r²SCAN predicts that MnHF in Pmn21 has a density of 3.73 g/cm³, an energy above competing phases of 67 meV/atom and a cohesive energy of 3.55 eV/atom.